Relaxed structures from a DFT study of these cases:
- an N vacancy with added H near the interface of SiO2 on the polar faces of GaN
- an N vacancy near the interface of SiO2 on the polar faces of GaN

They can include metastable forms and reference structures, such as a clean host or a free molecule. Learned potentials proposed many of the starting structures, and made any amorphous part.

A periodic cell (Ga79H7N74O73Si33, charge +1, net moment 1 μB), relaxed in r2SCAN:
266
Lattice="11.4786 0 0 -0.4415 11.4701 0 0.483 -0.349 25.1699" pbc="T T T"
N 2.297 8.88 0.439
N 8.456 7.234 0.518
N 4.594 11.148 0.598
N 9.379 4.214 0.707
N 6.247 4.917 0.748
N 3.221 5.769 0.72
N 0.114 6.511 0.722
N 5.41 8.049 0.686
N 10.709 9.596 0.831
N 7.722 10.387 0.843
N 1.887 0.493 0.857
N 10.316 1.219 0.909
N 7.197 1.959 0.895
N 1.012 3.504 0.852
N 4.111 2.761 0.969
Ga 10.252 7.768 1.25
Ga 4.071 9.384 1.208
Ga 3.722 0.918 1.337
Ga 8.013 5.464 1.266
Ga 1.877 7.096 1.259
Ga 7.197 8.582 1.322
Ga 1.028 10.122 1.32
Ga 6.758 0.146 1.374
Ga 8.978 2.462 1.432
Ga 2.764 4.034 1.437
Ga 11.121 4.771 1.359
Ga 4.997 6.24 1.366
Ga 0.564 1.74 1.498
Ga 5.883 3.221 1.52
Ga 9.454 10.922 1.49
N 1.902 7.085 3.247
N 10.255 7.813 3.247
N 4.097 9.355 3.219
N 6.759 0.157 3.344
N 3.687 0.928 3.328
N 11.153 4.76 3.324
N 8.065 5.53 3.264
N 4.991 6.295 3.313
N 7.195 8.572 3.282
N 1.027 10.106 3.287
N 0.589 1.719 3.423
N 8.958 2.472 3.39
N 5.879 3.227 3.438
N 2.772 4.019 3.376
N 9.423 10.882 3.42
Ga 3.221 5.816 3.942
Ga 0.127 6.562 3.892
Ga 8.513 7.297 3.93
Ga 5.419 8.088 3.913
Ga 2.356 8.85 3.924
Ga 10.746 9.577 3.941
Ga 4.552 11.116 3.949
Ga 1.92 0.418 3.95
Ga 10.295 1.206 4.016
Ga 7.2 1.935 4.004
Ga 4.093 2.717 3.986
Ga 1.005 3.514 3.996
Ga 9.384 4.272 3.956
Ga 6.318 5.035 3.97
Ga 7.641 10.352 3.963
N 1.91 0.426 5.911
N 4.099 2.734 5.943
N 1.011 3.507 5.939
N 9.391 4.272 5.917
N 6.311 5.04 5.928
N 3.242 5.816 5.899
N 0.14 6.565 5.872
N 8.518 7.309 5.908
N 5.441 8.09 5.899
N 2.367 8.859 5.896
N 10.757 9.596 5.904
N 7.649 10.357 5.929
N 4.562 11.126 5.925
N 10.302 1.199 5.97
N 7.194 1.951 5.951
Ga 3.671 0.936 6.529
Ga 8.961 2.481 6.54
Ga 5.878 3.251 6.544
Ga 2.779 4.041 6.527
Ga 11.161 4.787 6.524
Ga 1.908 7.076 6.516
Ga 10.289 7.826 6.522
Ga 1.035 10.12 6.543
Ga 9.424 10.862 6.54
Ga 6.773 0.163 6.562
Ga 0.607 1.711 6.551
Ga 8.067 5.529 6.561
Ga 4.999 6.317 6.567
Ga 7.2 8.583 6.557
Ga 4.127 9.348 6.566
N 6.795 0.169 8.531
N 3.675 0.954 8.487
N 0.629 1.715 8.53
N 8.955 2.474 8.484
N 5.88 3.264 8.506
N 2.771 4.069 8.468
N 11.159 4.788 8.479
N 8.057 5.508 8.536
N 1.92 7.083 8.462
N 10.277 7.841 8.493
N 1.046 10.134 8.517
N 9.441 10.86 8.499
N 5.018 6.325 8.552
N 7.223 8.581 8.553
N 4.152 9.352 8.557
Ga 10.296 1.201 9.04
Ga 4.08 2.777 9.045
Ga 7.192 1.977 9.128
Ga 1.025 3.543 9.103
Ga 9.413 4.238 9.123
Ga 0.153 6.581 9.08
Ga 8.535 7.282 9.098
Ga 2.349 8.839 9.13
Ga 4.569 11.179 9.101
Ga 1.949 0.427 9.166
Ga 6.287 5.023 9.219
Ga 3.236 5.828 9.172
Ga 5.486 8.077 9.225
Ga 10.771 9.604 9.166
Ga 7.694 10.365 9.18
H 8.494 7.059 10.821
N 4.032 2.829 10.934
N 10.317 1.22 10.961
N 0.169 6.601 10.976
N 7.163 2.008 11.101
N 0.991 3.542 11.087
N 9.418 4.201 11.072
N 3.256 5.845 11.098
N 2.368 8.861 11.081
N 10.847 9.629 11.13
N 7.752 10.42 11.131
N 4.549 11.225 11.075
N 1.984 0.473 11.275
N 6.248 5.019 11.273
N 5.486 8.13 11.289
Ga 0.575 1.735 11.447
Ga 4.094 9.432 11.476
Ga 6.786 0.246 11.724
Ga 3.781 1.119 11.728
Ga 8.98 2.407 11.712
Ga 5.743 3.163 11.725
Ga 11.169 4.858 11.667
Ga 9.548 10.924 11.727
Ga 2.764 4.077 11.77
Ga 8.051 5.314 11.78
Ga 1.916 7.061 11.817
Ga 10.51 7.86 11.889
Ga 1.107 10.122 11.903
Ga 4.921 6.328 12.001
Ga 6.926 9.036 12.197
O 4.935 2.002 13.184
H 2.761 3.964 13.287
H 1.757 6.999 13.324
O 6.083 10.731 13.259
O 10.633 -0.075 13.376
O 8.816 1.861 13.433
O 11.136 5.415 13.389
O 8.461 5.603 13.463
O 1.384 9.691 13.633
O 4.78 6.37 13.815
O 7.51 8.803 13.896
Si 9.652 0.797 14.338
Si 9.836 5.446 14.322
Si 6.96 10.196 14.576
Si 4.935 2.407 14.801
O 6.087 3.574 14.86
O 3.141 8.075 14.938
Si 2.289 9.455 14.939
O 3.39 10.665 14.949
O 8.133 11.225 14.982
Si 3.891 6.65 15.149
O 9.842 4.072 15.165
O 3.466 2.902 15.262
O 2.77 5.461 15.325
O 9.824 6.7 15.36
O 10.534 1.564 15.457
O 5.385 1.136 15.686
O 0.878 3.479 15.682
O 5.867 10.108 15.756
Si 2.415 3.984 15.906
Si 10.805 3.075 15.996
O 7.468 5.714 15.989
Si 4.564 11.054 16.002
Si 6.807 4.224 16.183
O 1.432 9.512 16.287
Si 8.618 6.817 16.432
O 4.774 6.745 16.542
O 8.215 8.393 16.63
O 7.829 3.138 16.79
O 10.428 9.862 16.895
O 5.603 4.395 17.256
O 2.601 4.021 17.489
Si 8.962 9.546 17.516
Si 0.429 9.578 17.527
O 4.047 10.832 17.503
O 10.313 3.149 17.557
O 7.989 10.825 17.72
Si 5.254 5.87 17.849
O 9.132 6.36 17.897
Si 8.771 3.062 18.12
O 0.473 8.165 18.337
O 0.875 10.793 18.522
O 6.598 6.341 18.674
O 8.506 1.685 18.904
Si 2.699 4.805 18.886
O 4.038 5.729 18.896
Si 4.765 -0.198 19.043
Si 7.915 0.189 19.031
O 9.313 9.08 19.03
O 6.323 0.185 19.139
O 8.33 4.263 19.128
O 1.419 5.767 19.109
Si 8.127 5.877 19.078
O 3.927 1.159 19.317
Si 0.957 7.243 19.583
O 2.79 3.621 19.961
O 3.915 10.024 20.009
Si 1.114 -0.188 20.066
Si 3.048 2.078 20.33
O 2.247 7.949 20.257
O 1.591 1.333 20.355
Si 9.37 10.018 20.363
O 8.039 10.93 20.371
O 10.593 11.072 20.424
O 8.579 6.543 20.474
O 11.216 7.037 20.65
Si 2.785 9.314 20.942
O 1.541 10.343 21.05
Si 9.76 7.292 21.299
O 9.495 8.882 21.488
O 3.904 2.211 21.694
O 5.339 0.066 22.314
O 3.213 8.924 22.466
Si 4.818 1.498 22.803
O 9.657 6.724 22.84
O 5.727 8.981 23.396
O 4.916 4.489 23.509
O 11.073 4.586 23.549
O 1.09 7.674 23.529
O 9.767 2.238 23.631
O 6.039 2.257 23.566
O 8.362 4.426 23.641
O 2.324 5.071 23.564
O 1.125 1.217 23.738
O 6.972 6.58 23.659
O 7.79 -0.229 23.8
O 4.277 6.933 23.804
O 8.326 8.65 23.831
Si 2.269 8.719 23.785
Ga 5.602 10.724 23.754
O 9.918 10.668 23.823
Ga 0.752 5.916 23.923
Si 8.527 7.063 23.945
O 1.636 10.224 23.881
O 3.708 1.041 23.968
Si 9.791 3.78 24.049
Ga 6.601 4.023 23.959
Ga 10.86 0.91 24.098
Si 3.775 5.407 24.089
Si 5.736 7.583 24.081
Si 8.449 10.187 24.238
Si 2.312 0.3 24.265
H 7.655 1.58 25.038
H 1.504 3.104 24.998
H 11.139 9.367 24.983
H 4.675 2.441 25.123

A periodic cell (Ga79H7N74O73Si33, charge +2), relaxed in r2SCAN:
266
Lattice="11.4786 0 0 -0.4415 11.4701 0 0.483 -0.349 25.1699" pbc="T T T"
N 2.296 8.849 0.44
N 8.451 7.199 0.515
N 4.585 11.114 0.603
N 9.373 4.182 0.71
N 3.214 5.734 0.72
N 0.111 6.481 0.72
N 5.402 8.011 0.691
N 1.879 0.46 0.849
N 6.24 4.881 0.754
N 10.701 9.559 0.831
N 10.308 1.188 0.909
N 7.189 1.925 0.9
N 1.003 3.467 0.851
N 7.713 10.352 0.851
N 4.1 2.724 0.97
Ga 10.244 7.732 1.244
Ga 4.064 9.35 1.206
Ga 3.709 0.882 1.335
Ga 8.005 5.431 1.26
Ga 1.874 7.064 1.255
Ga 7.19 8.547 1.316
Ga 1.022 10.09 1.307
Ga 6.748 0.112 1.372
Ga 8.969 2.427 1.428
Ga 2.755 3.998 1.431
Ga 11.116 4.738 1.351
Ga 4.988 6.203 1.363
Ga 0.557 1.702 1.494
Ga 5.87 3.183 1.52
Ga 9.447 10.889 1.484
N 4.081 9.317 3.224
N 6.743 0.118 3.346
N 3.67 0.888 3.333
N 11.141 4.718 3.323
N 8.05 5.491 3.27
N 4.974 6.253 3.316
N 1.892 7.045 3.254
N 10.243 7.771 3.255
N 7.181 8.532 3.288
N 1.015 10.068 3.282
N 0.575 1.674 3.425
N 8.943 2.429 3.393
N 5.858 3.185 3.443
N 2.758 3.976 3.373
N 9.411 10.842 3.418
Ga 9.371 4.229 3.943
Ga 3.205 5.767 3.939
Ga 0.118 6.515 3.884
Ga 8.498 7.257 3.921
Ga 5.399 8.046 3.901
Ga 2.339 8.814 3.921
Ga 10.737 9.542 3.926
Ga 4.536 11.079 3.946
Ga 1.906 0.374 3.953
Ga 10.281 1.164 4.015
Ga 7.182 1.895 4
Ga 4.072 2.675 3.991
Ga 0.994 3.469 3.988
Ga 6.299 4.99 3.962
Ga 7.629 10.318 3.951
N 1.89 0.373 5.923
N 0.992 3.453 5.933
N 9.369 4.224 5.913
N 6.284 4.99 5.929
N 3.22 5.755 5.903
N 0.13 6.508 5.881
N 8.499 7.267 5.931
N 5.409 8.039 5.896
N 2.341 8.823 5.904
N 10.745 9.555 5.897
N 7.633 10.322 5.928
N 4.542 11.086 5.928
N 10.28 1.147 5.979
N 7.167 1.907 5.952
N 4.066 2.687 5.957
Ga 3.646 0.886 6.544
Ga 8.934 2.431 6.529
Ga 5.845 3.199 6.544
Ga 2.743 3.987 6.55
Ga 11.144 4.717 6.514
Ga 8.038 5.467 6.527
Ga 1.907 7.032 6.5
Ga 10.295 7.789 6.478
Ga 7.159 8.558 6.513
Ga 9.413 10.806 6.543
Ga 6.749 0.122 6.561
Ga 0.588 1.662 6.553
Ga 4.969 6.263 6.562
Ga 4.105 9.311 6.555
Ga 1.008 10.08 6.566
N 6.772 0.118 8.538
N 3.641 0.893 8.509
N 0.598 1.657 8.522
N 8.918 2.432 8.473
N 5.839 3.212 8.508
N 2.711 4.007 8.512
N 11.129 4.699 8.473
N 1.924 7.044 8.451
N 10.278 7.79 8.487
N 7.179 8.552 8.539
N 4.137 9.311 8.547
N 9.439 10.777 8.517
N 8.016 5.474 8.554
N 4.975 6.261 8.555
N 1.001 10.085 8.568
Ga 8.511 7.263 8.831
Ga 10.269 1.148 9.013
Ga 0.151 6.495 8.984
Ga 7.159 1.931 9.126
Ga 4.042 2.716 9.063
Ga 9.371 4.192 9.108
Ga 2.344 8.813 9.108
Ga 4.546 11.13 9.12
Ga 1.905 0.399 9.216
Ga 0.968 3.441 9.174
Ga 6.237 4.961 9.228
Ga 3.2 5.76 9.18
Ga 5.442 8.014 9.207
Ga 10.749 9.521 9.241
Ga 7.681 10.332 9.178
N 0.245 6.468 10.842
N 10.226 1.147 10.896
N 3.975 2.768 10.953
N 7.123 1.942 11.087
N 9.331 4.209 11.066
N 2.396 8.849 11.076
N 7.76 10.309 11.14
N 4.543 11.165 11.113
N 0.875 3.417 11.21
N 3.22 5.767 11.167
N 5.472 8.041 11.246
N 1.935 0.44 11.276
N 6.186 4.937 11.251
N 10.829 9.457 11.333
H 8.155 7.209 11.388
Ga 4.146 9.369 11.497
Ga 11.085 4.82 11.573
Ga 1.938 7.058 11.636
Ga 6.804 0.151 11.715
Ga 0.42 1.569 11.726
Ga 8.921 2.374 11.661
Ga 5.701 3.086 11.743
Ga 9.549 10.884 11.735
Ga 3.75 1.057 11.756
Ga 2.688 3.967 11.816
Ga 7.951 5.302 11.817
Ga 1.153 10.119 11.937
Ga 4.923 6.258 11.996
Ga 7.175 8.651 11.972
Ga 10.988 7.674 12.116
H 1.071 7.562 13.008
O 10.597 6.037 13.057
O 10.989 0.364 13.196
O 4.883 2.035 13.217
H 2.69 3.905 13.337
O 8.938 1.995 13.43
O 6.209 11.225 13.437
O 8.154 5.381 13.573
O 7.431 8.892 13.741
O 1.489 9.902 13.686
O 4.848 6.352 13.804
Si 9.838 0.949 14.267
Si 9.579 5.6 14.282
Si 7.103 10.34 14.443
O 3.104 8.041 14.704
O 8.536 11.109 14.708
Si 4.961 2.437 14.829
O 6.066 3.65 14.857
O 10.118 4.248 14.932
Si 2.415 9.503 14.938
O 3.622 10.591 14.971
Si 3.916 6.681 15.093
O 3.509 2.933 15.334
O 2.797 5.496 15.253
O 9.642 6.859 15.281
O 10.571 1.703 15.484
O 5.439 1.203 15.741
O 0.967 3.53 15.664
O 6.155 10.265 15.757
Si 10.884 3.232 15.946
Si 2.482 4.047 15.923
O 7.384 5.88 16.004
Si 4.771 11.083 16.014
Si 6.768 4.356 16.154
O 1.595 9.499 16.31
O 4.734 6.855 16.512
Si 8.524 6.986 16.45
O 8.222 8.569 16.644
O 7.885 3.335 16.702
O 10.558 9.866 16.843
O 5.586 4.513 17.251
O 10.331 3.409 17.466
O 2.609 4.183 17.497
Si 0.541 9.566 17.52
Si 9.079 9.679 17.493
O 4.242 10.804 17.505
O 8.191 11.02 17.667
Si 5.247 6 17.834
O 9.116 6.497 17.867
Si 8.8 3.245 18.053
O 0.541 8.138 18.298
O 0.968 10.768 18.533
O 6.595 6.489 18.639
O 8.572 1.857 18.82
Si 2.758 4.89 18.928
O 4.052 5.876 18.901
Si 4.917 -0.194 19.045
Si 8.054 0.337 18.985
O 9.416 9.213 19.01
O 6.466 0.244 19.12
O 8.319 4.404 19.086
Si 8.117 6.015 19.059
O 4.045 1.148 19.308
O 1.462 5.794 19.257
Si 0.992 7.3 19.619
O 2.978 3.659 19.924
O 4.073 10.019 20.012
Si 1.243 -0.129 20.054
O 1.669 1.424 20.234
Si 3.158 2.102 20.284
O 2.256 8.071 20.261
O 8.201 11.114 20.331
Si 9.47 10.12 20.365
O 8.573 6.666 20.452
O 10.749 11.094 20.485
O 11.218 7.144 20.652
Si 2.899 9.386 20.952
O 1.75 10.52 21.067
Si 9.76 7.382 21.301
O 9.481 8.97 21.486
O 3.945 2.199 21.689
O 5.354 0.041 22.317
O 3.259 8.936 22.48
Si 4.829 1.471 22.808
O 9.654 6.747 22.815
O 5.735 8.951 23.407
O 4.92 4.464 23.508
O 1.125 7.635 23.504
O 6.042 2.228 23.589
O 9.763 2.218 23.631
O 8.362 4.419 23.647
O 11.06 4.58 23.55
O 2.322 5.025 23.565
O 1.118 1.186 23.732
O 6.966 6.549 23.657
O 7.786 -0.254 23.812
O 4.267 6.905 23.805
O 8.316 8.621 23.841
Si 2.288 8.694 23.774
O 9.912 10.64 23.837
Ga 5.599 10.693 23.76
Ga 0.76 5.889 23.916
Si 8.522 7.033 23.935
O 1.624 10.185 23.881
O 3.704 1.007 23.956
Si 9.787 3.759 24.048
Ga 6.602 3.996 23.96
Ga 10.852 0.885 24.094
Si 3.772 5.373 24.086
Si 5.73 7.55 24.082
Si 8.442 10.158 24.242
Si 2.306 0.267 24.252
H 7.641 1.547 25.043
H 1.497 3.063 24.997
H 11.13 9.332 24.983
H 4.668 2.402 25.123

A periodic cell (Ga79H7N74O73Si33, charge +1, net moment 1 μB), relaxed in r2SCAN:
266
Lattice="11.4786 0 0 -0.4415 11.4701 0 0.483 -0.349 25.1699" pbc="T T T"
N 2.312 8.888 0.429
N 8.47 7.247 0.506
N 4.61 11.159 0.602
N 9.396 4.225 0.702
N 6.263 4.924 0.741
N 3.234 5.775 0.721
N 0.128 6.52 0.725
N 5.422 8.055 0.686
N 1.907 0.504 0.842
N 10.727 9.609 0.824
N 7.738 10.393 0.834
N 10.33 1.226 0.904
N 7.216 1.966 0.891
N 1.024 3.512 0.853
N 4.128 2.766 0.965
Ga 4.085 9.392 1.213
Ga 8.029 5.475 1.266
Ga 1.892 7.105 1.266
Ga 10.268 7.781 1.254
Ga 7.211 8.591 1.326
Ga 1.045 10.133 1.319
Ga 6.777 0.155 1.382
Ga 3.737 0.927 1.35
Ga 8.995 2.473 1.436
Ga 2.778 4.038 1.441
Ga 11.136 4.781 1.372
Ga 5.012 6.244 1.37
Ga 0.58 1.745 1.498
Ga 5.9 3.229 1.521
Ga 9.47 10.929 1.496
N 1.915 7.095 3.248
N 10.269 7.825 3.245
N 4.111 9.364 3.217
N 6.778 0.167 3.346
N 3.7 0.936 3.331
N 11.166 4.772 3.332
N 8.082 5.542 3.258
N 5.007 6.303 3.313
N 7.211 8.582 3.28
N 1.04 10.117 3.284
N 0.604 1.726 3.42
N 8.977 2.484 3.389
N 5.897 3.237 3.436
N 2.787 4.026 3.376
N 9.439 10.891 3.421
Ga 3.234 5.826 3.944
Ga 0.138 6.577 3.906
Ga 8.53 7.307 3.937
Ga 5.435 8.097 3.919
Ga 2.37 8.861 3.928
Ga 1.933 0.425 3.962
Ga 10.311 1.216 4.024
Ga 7.219 1.947 4.01
Ga 4.112 2.728 3.991
Ga 1.019 3.521 4.001
Ga 9.394 4.285 3.969
Ga 6.338 5.045 3.977
Ga 10.761 9.585 3.955
Ga 7.66 10.359 3.974
Ga 4.569 11.124 3.953
N 1.923 0.432 5.922
N 4.12 2.745 5.942
N 1.024 3.513 5.942
N 9.398 4.288 5.927
N 6.334 5.053 5.929
N 3.252 5.828 5.894
N 0.148 6.585 5.885
N 8.535 7.322 5.904
N 5.457 8.099 5.897
N 2.38 8.871 5.893
N 10.771 9.602 5.917
N 7.669 10.365 5.934
N 4.579 11.135 5.922
N 10.318 1.212 5.975
N 7.217 1.963 5.952
Ga 3.688 0.946 6.53
Ga 5.901 3.265 6.549
Ga 2.795 4.051 6.524
Ga 11.173 4.799 6.524
Ga 1.923 7.09 6.522
Ga 6.791 0.175 6.56
Ga 0.619 1.718 6.567
Ga 8.98 2.494 6.557
Ga 8.084 5.56 6.593
Ga 5.012 6.322 6.565
Ga 10.287 7.839 6.566
Ga 7.221 8.587 6.57
Ga 4.14 9.355 6.566
Ga 1.048 10.123 6.564
Ga 9.445 10.874 6.558
N 6.809 0.186 8.521
N 3.694 0.963 8.484
N 8.982 2.488 8.504
N 5.905 3.276 8.503
N 2.789 4.078 8.459
N 11.173 4.8 8.469
N 5.025 6.321 8.536
N 1.934 7.099 8.468
N 10.265 7.85 8.538
N 7.233 8.592 8.548
N 1.066 10.133 8.535
N 9.465 10.877 8.511
N 0.642 1.721 8.554
N 8.072 5.549 8.567
N 4.16 9.358 8.55
Ga 4.105 2.789 9.037
Ga 10.309 1.208 9.08
Ga 7.213 1.989 9.138
Ga 1.042 3.566 9.09
Ga 9.424 4.268 9.135
Ga 0.157 6.595 9.063
Ga 4.589 11.183 9.095
Ga 1.974 0.428 9.165
Ga 6.303 5.036 9.237
Ga 3.248 5.836 9.169
Ga 5.492 8.072 9.201
Ga 2.372 8.849 9.154
Ga 10.783 9.604 9.242
Ga 7.708 10.378 9.154
Ga 8.527 7.317 9.275
N 4.066 2.844 10.92
N 10.335 1.259 11.039
N 0.229 6.579 10.956
N 7.192 1.99 11.105
N 1.01 3.576 11.065
N 9.404 4.276 11.073
N 3.252 5.856 11.096
N 2.428 8.879 11.146
N 10.874 9.688 11.148
N 7.776 10.38 11.108
N 4.585 11.222 11.058
N 5.515 8.099 11.233
N 2.031 0.491 11.303
N 6.274 5.03 11.273
H 11.056 7.284 11.311
Ga 0.629 1.769 11.397
Ga 4.197 9.427 11.475
Ga 9.57 10.91 11.649
Ga 6.837 0.182 11.695
Ga 3.836 1.13 11.718
Ga 8.97 2.489 11.716
Ga 5.791 3.184 11.704
Ga 11.162 4.868 11.664
Ga 8.096 5.623 11.69
Ga 2.789 4.081 11.753
Ga 1.918 7.066 11.827
Ga 7.331 8.6 11.844
Ga 1.095 10.105 11.799
Ga 4.937 6.325 11.957
O 4.892 2.03 13.171
H 2.757 3.957 13.272
H 1.724 7.024 13.33
O 8.899 1.824 13.426
O 11.154 5.335 13.409
O 8.456 5.49 13.444
O 6.059 11.157 13.386
O 10.159 11.218 13.534
O 7.462 8.922 13.665
O 4.723 6.409 13.786
O 1.134 9.716 13.772
Si 9.825 5.388 14.288
Si 9.587 0.784 14.412
Ga 10.736 9.58 14.393
Si 6.891 10.251 14.413
Si 4.905 2.382 14.777
O 6.056 3.547 14.865
O 3.349 10.633 14.864
O 3.043 8.042 14.983
Si 2.269 9.437 14.978
O 8.137 11.143 15.03
Si 3.854 6.62 15.127
O 9.826 4.051 15.206
O 3.437 2.868 15.263
O 2.737 5.432 15.314
O 9.803 6.671 15.33
O 10.512 1.516 15.516
O 5.831 10.037 15.638
O 5.334 1.109 15.679
O 0.859 3.429 15.701
Si 2.395 3.952 15.894
Si 4.561 11.011 15.917
Si 10.787 3.055 16.024
O 7.44 5.685 15.98
Si 6.776 4.194 16.175
O 1.39 9.583 16.308
Si 8.599 6.767 16.408
O 4.736 6.723 16.521
O 8.206 8.356 16.596
O 10.412 9.806 16.66
O 7.804 3.109 16.783
O 5.583 4.377 17.258
Si 8.919 9.558 17.418
O 4.019 10.76 17.417
O 2.591 3.999 17.475
Si 0.371 9.557 17.544
O 10.288 3.121 17.584
O 7.944 10.814 17.651
Si 5.222 5.855 17.831
O 9.107 6.339 17.883
Si 8.736 3.041 18.117
O 0.449 8.12 18.268
O 0.68 10.795 18.529
O 6.569 6.338 18.648
O 8.465 1.653 18.885
Si 2.68 4.782 18.869
O 4.009 5.72 18.884
O 9.49 9.227 18.9
Si 4.71 -0.229 18.956
Si 7.858 0.166 18.974
O 6.269 0.157 19.059
O 8.285 4.242 19.118
O 1.386 5.735 19.078
Si 8.088 5.855 19.058
O 3.869 1.131 19.213
Si 0.929 7.209 19.547
O 2.771 3.597 19.942
O 3.853 10.018 19.948
Si 1.052 -0.182 20.102
O 2.217 7.932 20.191
Si 3.056 2.053 20.286
Si 9.365 10.049 20.322
O 7.981 10.867 20.286
O 1.595 1.313 20.359
O 8.547 6.535 20.441
O 10.538 11.141 20.517
O 11.179 7.03 20.599
Si 2.753 9.286 20.904
O 1.482 10.287 21.006
Si 9.729 7.276 21.269
O 9.445 8.866 21.388
O 3.967 2.174 21.609
O 5.338 0.043 22.325
O 3.201 8.885 22.41
Si 4.842 1.497 22.778
O 9.642 6.735 22.808
O 5.718 8.989 23.402
O 6.068 2.263 23.52
O 4.922 4.486 23.512
O 11.074 4.618 23.535
O 1.096 7.688 23.524
O 9.794 2.254 23.619
O 8.374 4.433 23.633
O 2.335 5.08 23.56
O 1.134 1.212 23.72
O 6.978 6.593 23.652
O 7.805 -0.224 23.785
O 4.285 6.936 23.8
Si 2.292 8.72 23.77
O 8.343 8.664 23.803
O 1.706 10.243 23.844
Ga 5.616 10.732 23.775
O 9.93 10.677 23.805
O 3.709 1.101 23.936
Ga 0.768 5.927 23.936
Si 8.532 7.077 23.939
Si 9.805 3.794 24.046
Ga 6.613 4.024 23.957
Ga 10.871 0.918 24.1
Si 3.785 5.409 24.094
Si 5.741 7.59 24.086
Si 8.464 10.196 24.232
Si 2.337 0.32 24.253
H 7.677 1.585 25.034
H 1.516 3.116 24.999
H 11.152 9.377 24.976
H 4.678 2.441 25.118
